DFT results

* SiH2Cl2* → SiHCl2* + H* on the Si/Ti-terminated C54-TiSi2(131) surface (lattice parameters a < b < c): optB88-vdW//rev-vdW-DF2 (remark: not checked against measurements) reaction energy with each species adsorbed separately -0.56 eV
* the reaction SiF2N(CH3)2* → SiFN(CH3)2* + F* on Si-terminated MnP-type RhSi(011) (axes b < a < c): r2SCAN+rVV10//rev-vdW-DF2 (remark: not checked against measurements) reaction energy with each species adsorbed separately 0.00 eV
* dissociation of adsorbed CH into C* and H* on Ir(211): optB88-vdW//rev-vdW-DF2 (remark: not checked against measurements) reaction energy with each species adsorbed separately 0.09 eV
* non-crystalline Al2O3 with 7.2 surface OH groups per square nanometer, reaction [C4H9O3P]H* + Mo(NtBu)2(NMe2)2 → [C4H9O3P]Mo(NtBu)2(NMe2)* + HNMe2 (Mo(NtBu)2(NMe2)2 = bis(tert-butylimido)bis(dimethylamido)molybdenum) at a full inhibitor layer of butylphosphonic acid (bound by BuPO3H2 + OH* → PC4H10O3* + H2O; 5.4 per nm²), 1.11 nm² of surface per supercell: optB88-vdW//r2SCAN+rVV10 (remark: not checked against measurements; a chelated product may be lower; one patch of a glass that a learned potential made; the reference layer relaxed to a lower form; the slab has a lower form) ΔEr for forming the adsorbed products from the non-interacting reactants -0.44 eV, reaction energy from the separated reactants to the separated products -0.02 eV
* the reaction HCOOH* → CHOH* + O* on Co(0001): rev-vdW-DF2 (remark: not checked against measurements) reaction energy with each species adsorbed separately -0.18 eV
* dissociation of adsorbed SiH3OC(CH3)(CHC(CH3)(O)) into adsorbed acetylacetonate (acac) and adsorbed SiH3 on the Co/Si-terminated (100) surface of CoSi, acac: acetylacetonate: rev-vdW-DF2 (remark: not checked against measurements; a lower, chelated state may have been missed) reaction energy with each species adsorbed separately 0.14 eV
* the reaction Mo(OH)Cl4* → MoOCl4* + H* on Si-terminated tetragonal MoSi2(112): optB88-vdW//rev-vdW-DF2 (remark: this method puts whole depositions too far uphill; the surface itself rearranges) reaction energy with each species adsorbed separately -0.09 eV
* (101) face of α-cristobalite (SiO2) bearing 4.9 single silanol groups per square nanometer, reaction O-[C3H9Si]* + Ru(EtCp)2 → O-Ru(EtCp)* + [C3H9Si]EtCp (Ru(EtCp)2 = bis(ethylcyclopentadienyl)ruthenium) at a full inhibitor layer of (dimethylamino)trimethylsilane (bound by SiMe3(NMe2) + H* → SiC3H9* + C2H7N; 2.5 per nm²), less one molecule per cell,, 1.63 nm² of surface per supercell: rev-vdW-DF2//r2SCAN+rVV10 (remark: not checked against measurements; the separated products may be too high) reaction energy from the separated reactants to the separated products 3.32 eV
* CH3C(CH)CH2(a) → CH3C(CH)CH(a) + H(a) on the Mo(321) facet: RPBE//rev-vdW-DF2 (remark: not checked against measurements) reaction energy with each species adsorbed separately -0.58 eV
* decomposition of adsorbed CCHCHC to adsorbed CHCHC and adsorbed atomic carbon on the Rh(111) surface: r2SCAN+rVV10//rev-vdW-DF2 (remark: not checked against measurements; the slab's lower magnetic state isn't used) reaction energy with each species adsorbed separately 0.39 eV
* dimerized Si(100)-(2×1) surface saturated with one H atom per dimer atom, reaction HfCp2Me2 → Hf(C5H5)2Me* + Me* (opening one of the surface's Si-Si bonds; HfCp2Me2 = bis(cyclopentadienyl)dimethylhafnium), 1.18 nm² of surface per supercell: HSE06-D3(BJ)//r2SCAN+rVV10 (remark: not checked against measurements) ΔEr for forming the adsorbed products from the non-interacting reactants -0.75 eV
* AlFI(ads) → AlI(ads) + F(ads) on CoAl(110) with mixed Al/Co termination: rev-vdW-DF2 (remark: this method puts whole depositions too far uphill; a bond is so stretched that an adsorbate may be little more than its pieces) reaction energy with each species adsorbed separately 1.36 eV
* reaction Ru(C6H6)* + O* → Ru(cyclo[CCHCHCHCHCH])* + OH* on Ru(0001): rev-vdW-DF2 (remark: this method puts whole depositions too far uphill) reaction energy with each species adsorbed separately 0.51 eV
* the reaction cyclo[CH(SiH)CHCHCHCH]* → cyclo[CH(Si)CHCHCHCH]* + H* on Si-terminated NbSi2(10-12): RPBE//rev-vdW-DF2 (remark: not checked against measurements) reaction energy with each species adsorbed separately -0.37 eV
* Si0.5Ge0.5(100)-(2×1) slab with every dimer atom bonded to a single H, etch step H(g) → H (on its neighbour Ge), with the surface's Ge-Ge parted (the first reaction of H• near the Ge-Ge back bond of (*Ge)2GeH2; once the site has reacted with 1 H2), periodic surface cell, 1.22 nm² in area: HSE06-D3(BJ)//r2SCAN+rVV10 (remark: not checked against measurements; one random arrangement of the alloy) reaction energy from the separated reactants to the product -0.78 eV
* amorphous Si3N4 with 4.3×10¹⁴ cm⁻² NH2 and 4.3×10¹⁴ cm⁻² NH, reaction Mo(CO)6 → Mo(CO)5* + CO at a full inhibitor layer of butyltrihydroxysilane (bound by Si(nBu)(OH)3 + NH2* → SiC4H11O3* + NH3; 3.4 per nm²), less one molecule per cell,, 1.16 nm² of surface per supercell: HSE06-D3(BJ)//r2SCAN+rVV10 (remark: not checked against measurements; its edge-sharing tetrahedra may be unusually reactive; one patch of a glass that a learned potential made; the reference layer relaxed to a lower form; the slab has a lower form) ΔEr for forming the adsorbed products from the non-interacting reactants 0.81 eV, reaction energy from the separated reactants to the separated products 0.64 eV
* the reaction Mo(NH)F5* → Mo(HF)NF4* on Mo/N-terminated β-Mo2N(001): RPBE//rev-vdW-DF2 (remark: this method puts whole depositions too far uphill) reaction energy with each species adsorbed separately 1.13 eV
* step Al(N(CH3)2)(C2H5)* → Al(C2H5)* + N(CH3)2* on the Al/Sc-terminated Al3Sc(111) surface: RPBE//rev-vdW-DF2 (remark: this method puts whole depositions too far uphill) reaction energy with each species adsorbed separately 0.30 eV
* reaction Ru(acac)3* + H* → Ru(acac)2* + Hacac* on Al-terminated RuAl(100), Hacac: acetylacetone (enol), acac: acetylacetonate: optB88-vdW//rev-vdW-DF2 (remark: this method puts whole depositions too far uphill) reaction energy with each species adsorbed separately -4.16 eV
* elementary step *AlCl + *H → *Al + *HCl on the Al-terminated (110) surface of Al3Ta: RPBE//rev-vdW-DF2 (remark: this method puts whole depositions too far uphill) reaction energy with each species adsorbed separately 0.88 eV
* amorphous Si2N2O functionalized with NH2 at 1.7/nm², OH at 3.4/nm² and NH at 3.4/nm², reaction SiCl4 → SiCl3* + Cl*, 1.18 nm² of surface per supercell: HSE06-D3(BJ)//r2SCAN+rVV10 (remark: not checked against measurements; its edge-sharing tetrahedra may be unusually reactive; one patch of a glass that a learned potential made; the slab has a lower form) ΔEr for forming the adsorbed products from the non-interacting reactants -1.49 eV
* bare TiN(100), reaction Ru(C6H6)(chd) → Ru(chd)* + C6H6* (Ru(C6H6)(chd) = (benzene)(1,3-cyclohexadiene)ruthenium) at a full inhibitor layer of aniline (bound by aniline → C6H6N* + ½ H2; 4.5 per nm²), less one molecule per cell,, 1.78 nm² cell: rev-vdW-DF2//r2SCAN+rVV10 (remark: not checked against measurements) ΔEr for forming the adsorbed products from the non-interacting reactants 0.42 eV
* elementary step Rh(CH3NC(CH3)NCH2)* ⟶ Rh* + CH3NC(CH3)NCH2* on Al/Rh-terminated RhAl(110): rev-vdW-DF2 (remark: this method puts whole depositions too far uphill) reaction energy with each species adsorbed separately 0.01 eV
* a-SiN:H with 20 at.% H (Si44N62H26 model), reaction Si-N + CH3OH → Si-OCH3 + H-N of one molecule with one Si-N bond, one representative bond, d(Si–N) = 1.76 Å, forming ∠Si–N–Si = 120° and 122°, attacked Si bound to 4 N, leaving N to 3 Si: r2SCAN+rVV10 (remark: this method missed its lab check on reaction energies; the glass is a bond-switching model; the attacked bond doesn't fully break; includes a lasting rearrangement of the glass) energy of reaction from the separated gas molecule and glass, negative when energetically favored 2.31 eV